Sr4SnTe5 (R-3m) / DFT (r2SCAN) / enthalpy of formation: -1.66 eV/atom